the reaction Ru(dmbd)(CO)3* → Ru(CO)3* + dmbd* on Ru(10-15) precovered with 5.9 CO per nm², 1.69 nm² cell, dmbd: 2,3-dimethylbutadiene / harmonic transition-state theory on optB88-vdW//rev-vdW-DF2 (remark: the same calculation in rev-vdW-DF2 missed its lab check on clean surfaces' barriers; any barrier to entering the layer is left out; no saddle was found on the path; may be too fast, as any rise to the separated fragments isn't counted) / log10 of the reaction probability per collision from the gas (300 °C, if the layer doesn't block it): 0.0
elementary step Mo(CH₂CHCH₂)₄* → Mo(CH₂CHCH₂)₃* + CH₂CHCH₂* over Mo(110) in the presence of 9.1 preadsorbed NH species per nm², A = 1.75 nm² / harmonic transition-state theory on r2SCAN+rVV10//rev-vdW-DF2 (remark: the same calculation in rev-vdW-DF2 missed its lab check on clean surfaces' barriers; the layer has a lower arrangement that the search missed; any barrier to entering the layer is left out; may be too fast, as any rise to the separated fragments isn't counted) / log10 of the reaction probability per collision from the gas (300 °C, if the layer doesn't block it): 0.0